{"compound": "magnesium-doped Hf0.5Zr0.5O2 in the polar Pca2_1 phase, Mg on 6.25% of cation sites with compensating V_O on 3.12% of O sites", "system": "(001) thin film under -2% epitaxial strain, equal biaxial, one Hf15Zr15Mg2O62 SQS supercell, single-domain, Cartesian 1 along the longest lattice vector of the polar cell, 3 along +P with fluorite as the zero of polarization", "method": "r²SCAN+rVV10", "remark": "not checked against measurements", "elastic constant C11 [GPa]": 392, "elastic constant C22 [GPa]": 404, "elastic constant C33 [GPa]": 423, "elastic constant C23 [GPa]": 154, "elastic constant C13 [GPa]": 119, "elastic constant C12 [GPa]": 189}
{"compound": "acid dissociation equilibrium [Cr(NH3)3(H2O)3]³⁺ ⇌ [Cr(NH3)3(OH)(H2O)2]²⁺ + H⁺ in water", "method": "ωB97M-V/SMD//B3LYP-D4 with no outer waters and a literature proton hydration energy", "remark": "this method missed its lab check; the method's mean absolute error on like measurements is 4.1 log units", "pKa at 25 °C": -2.5, "standard Gibbs energy of reaction at 25 °C [kJ/mol]": -14.4}
{"compound": "amorphous Al2O3 film surface with an areal OH density of 7.2/nm²", "system": "reaction O-H* + Hf(NO3)4 → O-Hf(NO3)3* + HNO3, in-plane cell area 1.11 nm², pressure of the gas 10 Pa", "method": "transition-state theory on rev-vdW-DF2//r²SCAN+rVV10", "remark": "this method missed its lab check on sticking probabilities; includes a surface proton's move; one patch of a glass that a learned potential made; other bonds change too; the slab has a lower form", "Arrhenius activation energy of the reaction from the adsorbed state (250 °C) [eV]": 0.97, "log10 of the rate constant of the reaction from the adsorbed state in s⁻¹ (250 °C)": 3.6}
{"compound": "amorphous gallium zinc oxide with an atomic Ga:Zn ratio of 1:5", "system": "O atom (neighbours Zn at 1.81 Å (which has 3 O), Zn at 1.98 Å (4 O), Zn at 2.01 Å (4 O); 3.54 Å from the defect) at interstitial H (charge -1; as H on metal; nearest metals Zn at 1.6 Å, Zn at 1.8 Å, Zn at 2.6 Å, Ga at 2.9 Å and Zn at 3.2 Å)", "method": "HSE06 on r²SCAN geometries", "remark": "such values missed their lab check; a learned potential made the glass; usually not the lowest form at this charge; the sign means little, as η is near 1", "quadrupole coupling C_Q of ¹⁷O [MHz]": 3.34, "field-gradient asymmetry η": 0.92}
{"compound": "amorphous gallium zinc oxide with an atomic Ga:Zn ratio of 1:1", "system": "Zn atom (neighbours O at 1.87, 1.92 and 1.97 Å; nearest metal Ga at 2.90 Å; 2.08 Å from the defect) at an O vacancy (charge +1; the missing O was bonded to 1 Ga and 2 Zn; nearest metals Ga at 1.8 Å, Zn at 2.1 Å, Zn at 2.2 Å, Ga at 2.9 Å and Ga at 3.3 Å)", "method": "LAK on r²SCAN geometries", "remark": "not checked against measurements; a learned potential made the glass; the isotropic part lacks core polarization; this form is never the stable one in HSE06", "isotropic ⁶⁷Zn hyperfine coupling [MHz]": 169, "principal ⁶⁷Zn hyperfine value (smallest in size) [MHz]": 159, "principal ⁶⁷Zn hyperfine value (middle in size) [MHz]": 161, "principal ⁶⁷Zn hyperfine value (largest in size) [MHz]": 187}
{"compound": "reaction CH3CH2OH* + I* → CH3CH2O* + HI* on the Cu(111) surface", "method": "harmonic transition-state theory on rev-vdW-DF2", "remark": "this method missed its lab check on barriers; only an estimate, as no saddle converged", "log10 of the forward rate constant in s⁻¹ (200 °C, per site at unit coverages)": -3.1, "log10 of the forward rate constant in s⁻¹ (300 °C, per site at unit coverages)": -0.3, "log10 of the forward rate constant in s⁻¹ (400 °C, per site at unit coverages)": 1.6, "log10 of the backward rate constant in s⁻¹ (300 °C, per site at unit coverages)": 11.5}
{"compound": "alpha-quartz SiO2", "space_group": "P3221, #154", "system": "P-for-O substitution, μ_tot(q = +2) = 1 μB, μ_tot(q = +1) = 2 μB, q = +2 in a metastable atomic configuration", "method": "r2SCAN", "remark": "it has rearranged away from the named sites; the spin is unsure; a lower electronic state was found; from an extrapolated curve; such values missed their lab check", "relaxation energy (charge +2, from the geometry of charge +1) [eV]": 2.18}
{"compound": "AlSc", "space_group": "Pm-3m, #221", "system": "O trapped at a vacancy of Sc, O with 2 Al and 3 Sc neighbors", "method": "r2SCAN", "remark": "not checked against measurements; a site further from the vacancy may bind it more", "binding energy of interstitial O to the vacancy (positive if they attract, without zero-point energy) [eV]": -0.02, "binding energy of interstitial O to the vacancy (positive if they attract, with zero-point energy) [eV]": -0.02}
{"compound": "near-interface N dangling bond with three Ga back bonds for SiO2 on polar-oriented Al0.25Ga0.75N", "system": "0.9 Å into the Al0.25Ga0.75N from interface 2, the N face, (000-1), of Al0.25Ga0.75N against SiO2, total charge +1, reaction: N-H + H on an anion → bare N + H2", "method": "HISS + transition-state theory with a kT/h prefactor", "remark": "one path at one site in one model; a lower spin state wasn't relaxed; not checked against measurements", "log10 of the zero-point-corrected forward rate per second (at 125 °C)": -65.7, "log10 of the zero-point-corrected forward rate per second (at 400 °C)": -33.3}
{"compound": "AlRu", "space_group": "Pm-3m, #221", "system": "free-standing 0.8 nm diameter [110] nanowire, 16 atoms/cell, cell formula Al8Ru8", "method": "RPBE on rescaled r²SCAN geometries", "largest atomic magnetic moment [μB]": 1.30, "lowest atomic magnetic moment (negative if opposed to the largest) [μB]": -0.02, "net sum of the atomic magnetic moments (per 16-atom cell) [μB]": 6.32}
{"compound": "EI fragmentation InBr + e⁻ → Br⁺ + In + 2e⁻ in the gas phase", "method": "B2GP-PLYP-D3(BJ)//ωB97X-D3(BJ)", "remark": "not checked against measurements", "thermochemical threshold energy at 0 K [eV]": 15.58}
{"compound": "NiSi2", "space_group": "Fm-3m, #225", "system": "randomly placed C atoms on Si sites, c = 2.9/100 per lattice site, or 4% relative to Si sites only", "method": "LDA on PBEsol geometries", "density of states at the Fermi level [states/(eV atom)]": 0.28}
{"compound": "reaction of adsorbed MoF6 with adsorbed H to form adsorbed MoF5 and adsorbed HF on the Si-terminated (112) surface of MoSi2 in the tetragonal structure", "method": "RPBE//rev-vdW-DF2", "remark": "a much lower path may exist; only an estimate, as no saddle converged; further bonds break past the saddle", "activation barrier from the separately adsorbed reactants [eV]": 2.26}
{"compound": "transition state of the gas-phase protolysis Ti(N(CH3)2)4 + NH3 → Ti(N(CH3)2)3(NH2) + HN(CH3)2", "system": "on the singlet surface", "method": "ωB97X-D3(BJ)", "Ti-N distance (breaking bond) [Å]": 2.15, "Ti-N Mayer bond order (breaking bond)": 0.58, "H-N distance (breaking bond) [Å]": 1.30, "H-N Mayer bond order (breaking bond)": 0.48, "Ti-N distance (forming bond) [Å]": 2.21, "Ti-N Mayer bond order (forming bond)": 0.63}
{"compound": "amorphous hydrogenated carbon (a-C:H) containing 36 at.% hydrogen (C96H54 model)", "system": "one Kr atom", "method": "r²SCAN+rVV10", "remark": "not checked against measurements; the glass is a bond-switching model", "barrier to permeation (highest point of the easiest path through the glass, relative to the free gas, median over 5 cells) [eV]": 2.85, "barrier to permeation with zero-point energy (highest point of the easiest path through the glass, relative to the free gas, median over 5 cells) [eV]": 2.88, "barrier to diffusion (highest point of the easiest path through the glass, relative to the lowest site, median over 5 cells) [eV]": 2.77, "barrier to diffusion with zero-point energy (highest point of the easiest path through the glass, relative to the lowest site, median over 5 cells) [eV]": 2.78}
{"compound": "single Co atom on freestanding pristine monolayer 1H-WSe2", "system": "adsorption site, 81-atom periodic sheet", "method": "r²SCAN+rVV10", "highest filled level relative to the vacuum (on the atom's side) [eV]": -4.41, "lowest empty level relative to the vacuum (on the atom's side) [eV]": -3.69}
{"compound": "N on O's site in amorphous In-Ga-Zn oxide (In:Ga:Zn = 1:4:1)", "system": "at an O site originally bonded to Ga at 1.81 Å, Ga at 1.93 Å, Ga at 1.94 Å", "method": "HISS", "remark": "a learned potential made the glass; not checked against measurements, and a related check on crystals missed; a single hole may be bound too weakly; one site in one model", "transition level below conduction band (+1/0) [eV]": 1.56, "transition level above valence band (+1/0) [eV]": 2.62}
{"compound": "F_O defect in a-In-Ga-Zn-O with a cation ratio of In:Ga:Zn = 2:3:1", "system": "O site, pre-defect bonds 1.84/1.85 Å to Ga and 2.16 Å to In, EF = EC, vs. ½F2 and ½O2", "method": "HSE06", "remark": "a learned potential made the glass; not checked against measurements; one site in one model", "formation energy (charge +1) [eV]": -0.09}
{"compound": "zincblende InP", "space_group": "F-43m, #216", "system": "Ag-for-In substitution", "method": "r²SCAN+rVV10 with HSE06 band edges", "remark": "a further charge may be stable", "highest stable charge [e]": 0.00, "lowest stable charge [e]": -2}
{"compound": "InGaZnO4", "space_group": "P2/m", "system": "Hf on In's site next to a vacancy of O, with its cations ordered, on the In site with 6 O neighbours at a mean 2.19 Å and the O site with 1 Ga + 3 In neighbours at a mean 2.15 Å, net spin 1 μB at charge +2 and 0 μB at charge +1, in a metastable form at charge +1", "method": "HISS", "remark": "one charge is never the lowest (negative U); the pair isn't bound at some charges; such values missed their lab check", "relaxation energy (charge +2, from the geometry of charge +1) [eV]": 1.26, "Huang Rhys factor (charge +2, from the geometry of charge +1)": 55, "effective phonon energy (charge +2, along the +2/+1 configuration coordinate) [meV]": 19, "relaxation energy (charge +1, from the geometry of charge +2) [eV]": 0.97, "Huang Rhys factor (charge +1, from the geometry of charge +2)": 38, "effective phonon energy (charge +1, along the +2/+1 configuration coordinate) [meV]": 20}
{"compound": "otherwise H-covered Si(110)", "system": "band of the bend of SiH bonded to three Si (4 modes per cell) at the reacting site after the step SiH3CH3(g) → SiH2CH3* + H* (at two bonded surface atoms (bare Si and bare Si)), 1.3 nm² cell", "method": "PBEsol", "remark": "the product may have lower forms", "harmonic wavenumber (intensity-weighted mean) [cm-1]": 601}
{"compound": "clean (100) surface of TiN", "system": "full inhibitor layer of pyridine (bound by pyridine → C5H4N* + ½ H2), 1.78 nm² supercell, coverage of 4.5 molecules/nm²", "method": "optB88-vdW//r²SCAN+rVV10", "remark": "r2SCAN+rVV10 missed its lab check on layers' densities and losses; its electronic state is in doubt", "mean reaction energy per molecule [eV]": -0.81, "reaction energy of putting back the most weakly held molecule [eV]": -0.57}
{"compound": "an extra Ba atom in amorphous Al2O3", "system": "charge +2, Fermi level at mid-gap, mean over cells' lowest sites", "method": "r²SCAN+rVV10 on r²SCAN geometries", "remark": "not checked against measurements; a learned potential made the glass; the glass settled further in some cells", "solution energy (against bulk Ba) [eV]": -2.89, "solution energy (against a free Ba atom) [eV]": -5.08}
{"compound": "antipolar orthorhombic (Pbca) Hf0.5Zr0.5O2 with Al on 6.25% of the cation sites, compensating vacancies on 1.56% of the O sites and uncompensated vacancies on 1.56% of the O sites", "system": "stress-free, one quasi-random Hf15Zr15Al2O62 cell", "method": "HSE06 on r²SCAN+rVV10 geometries", "remark": "not checked against measurements", "calculated band gap (counting any defect levels) [eV]": 2.33}